First-principles data

PdCdIn4 [#123] / PET-OMat-S (machine-learned potential) / atomic volume 25.8 A^3/atom
Nb4W2CoNi [#166] / r²SCAN / atomic volume 15.9 A^3/atom